According to hybrid DFT (HSE06), NiCO5 (P1) (remark: doubtful: a missing or small moment may come from starting with too little spin, or none) has a theoretical width of the largest electronic gap close to EF of 2.479 eV and a theoretical energy of the lowest unoccupied state relative to the highest occupied state of 2.479 eV.
According to r2SCAN+SOC, Ta2C (ditantalum carbide) (P-31m) has an average DOS within approximately ±0.2 eV of the Fermi level of 0.304 states/eV per atom.
At the DFT (r2SCAN) level, Fe substituting for Mo (next to 2 Mo and 6 V) in V3Mo4 (R-3) (1 in 16) shows an average DOS within approximately ±0.4 eV of the Fermi level of 0.651 states/eV per atom.
At the PET-OMAD-S (machine-learned potential) level, SrMg5Se5S (Cm) shows a ΔHf of -1.40 eV per atom.
According to DFT (LDA), a (110) film of Rb2TeO2F4 (about 10 Å thick ({10-10} on the underlying hexagonal axes), with Tl for the outermost Rb) has a valence band maximum below the vacuum level of 6.79 eV.
According to optB86b-vdW, a slab model of the (001) surface of CdHgTe2 (~12 Å thick, indexed on the ordered crystal's axes, outermost Te replaced by Se) has a valence band maximum below the vacuum level of 5.02 eV.
According to DFT (LDA), LaNi4Cu (F-43m) has an average DOS within approximately ±0.4 eV of the Fermi level of 1.007 states/eV per atom.
At the SevenNet-l3i5 (machine-learned potential) level, Ca2Pd2Au3(001) surface (C2/m) (19.2-Å-thick slab) shows a surface energy σ of 0.74 J/m2.
According to hybrid DFT (HSE06), a (110) film of ScPt2In (about 7 Å thick) has a theoretical electronic band gap of 0.00 eV.
At the DFT-PBEsol level, Ca2Pd2Bi(100) surface (P4/mbm) (11.6-Å-thick slab) shows a surface energy σ of 0.89 J/m2.
At the HSEsol level, Hf2Pt2InSb(110) surface (I-42d) (6.7-Å-thick slab) shows a theoretical electronic band gap of 0.00 eV.
According to DFT (r2SCAN), the (110) surface of Ta5Pd (P4/mmm) (9.3 Å film) has an average DOS within approximately ±0.2 eV of the Fermi level of 0.989 states/eV per atom.